{"compound": "delafossite PdCoO2", "space_group": "R-3m", "system": "-1% uniaxial strain along [11-20]", "method": "DFT-PBEsol", "avg. transverse strain εT [%]": 0.250}
{"compound": "In6N2As3Sb", "space_group": "P3m1, no. 156", "system": "-1% [11-20] uniaxial strain", "method": "DFT (LDA)", "avg. transverse strain εT [%]": 0.327}
{"compound": "NiRhFe2", "space_group": "P4/mmm, no. 123", "system": "+1.5% [001] uniaxial strain", "method": "DFT-PBE", "avg. transverse strain εT [%]": -0.540}
{"compound": "CuSr2O2Br2", "space_group": "I4/mmm, no. 139", "system": "+2.25% [001] uniaxial strain", "method": "r2SCAN+D3(BJ)", "avg. transverse strain εT [%]": -0.272}
{"compound": "ZnSiO3", "space_group": "R32, no. 155", "system": "-3% [0001] uniaxial strain", "method": "DFT-PBEsol", "avg. transverse strain εT [%]": 0.633}
{"compound": "WHfN2", "space_group": "P-6m2, no. 187", "system": "-1.2% [0001] uniaxial strain", "method": "DFT-PBEsol", "avg. transverse strain εT [%]": 0.268}
{"compound": "ordered In0.25Ga0.25Al0.5N", "space_group": "P-42m, no. 111", "system": "-0.8% [001] uniaxial strain", "method": "DFT-PBEsol", "avg. transverse strain εT [%]": 0.292}
{"compound": "BiNbLi2O6", "space_group": "R3, no. 146", "system": "+2% [0001] uniaxial strain", "method": "DFT (LDA)", "avg. transverse strain εT [%]": -0.178}
{"compound": "Ta4ZrC5", "space_group": "R-3m, no. 166", "system": "+2.4% [0001] uniaxial strain", "method": "DFT-r2SCAN", "avg. transverse strain εT [%]": -0.612}
{"compound": "WNbS3Se", "space_group": "P3m1, no. 156", "system": "-1% [11-20] uniaxial strain", "method": "PBE+D3(BJ)", "avg. transverse strain εT [%]": 0.171}
{"compound": "orthorhombic tridymite (SiO2)", "space_group": "C2221", "system": "+1.5% uniaxial strain along [100]", "method": "DFT-PBE", "avg. transverse strain εT [%]": 0.239}
{"compound": "SnW2MoS8", "space_group": "P3m1", "system": "-1% uniaxial strain along [11-20]", "method": "r2SCAN+D3(BJ)", "avg. transverse strain εT [%]": 0.207}
{"compound": "Al10CuPt4", "space_group": "I4/mmm, no. 139", "system": "-1.2% [110] uniaxial strain", "method": "DFT-PBE", "avg. transverse strain εT [%]": 0.440}
{"compound": "SrCaZr2O6", "space_group": "I-42m", "system": "-2% uniaxial strain along [001]", "method": "DFT-PBEsol", "avg. transverse strain εT [%]": 0.579}
{"compound": "PtS2", "space_group": "P-3m1, no. 164", "system": "+0.8% [1-100] uniaxial strain", "method": "PBE+D3(BJ)", "avg. transverse strain εT [%]": -0.357}
{"compound": "MgZnO2", "space_group": "P3m1", "system": "-1.5% uniaxial strain along [0001]", "method": "DFT-PBEsol", "avg. transverse strain εT [%]": 0.486}
{"compound": "Rb2Mg2SbBi", "space_group": "P4mm, no. 99", "system": "-2% [001] uniaxial strain", "method": "DFT-PBE", "avg. transverse strain εT [%]": 0.437}
{"compound": "ferroelectric NbLiO3", "system": "-1.2% [0001] uniaxial strain", "method": "DFT-PBE", "avg. transverse strain εT [%]": 0.301}
{"compound": "ordered Ge0.25Si0.75O2", "space_group": "P3, no. 143", "system": "-1.6% [0001] uniaxial strain", "method": "DFT-PBEsol", "avg. transverse strain εT [%]": 0.621}
{"compound": "Fe3Li3TeO8", "space_group": "R-3m, no. 166", "system": "-0.8% [0001] uniaxial strain", "method": "DFT-PBEsol", "avg. transverse strain εT [%]": 0.100}
{"compound": "O3-CoNaO2", "space_group": "R-3m, no. 166", "system": "+1.6% [1-100] uniaxial strain", "method": "DFT-r2SCAN", "avg. transverse strain εT [%]": -0.371}
{"compound": "Zn3SSe2", "space_group": "P3m1", "system": "+1% uniaxial strain along [1-100]", "method": "DFT-PBEsol", "avg. transverse strain εT [%]": -0.295}
{"compound": "Ni4Zn", "space_group": "R-3m", "system": "-1.6% uniaxial strain along [0001]", "method": "DFT-PBE", "avg. transverse strain εT [%]": 0.446}
{"compound": "Ni3Pd3Na2Ge4", "space_group": "P6/mmm, no. 191", "system": "-0.5% [0001] uniaxial strain", "method": "DFT-PBE", "avg. transverse strain εT [%]": 0.246}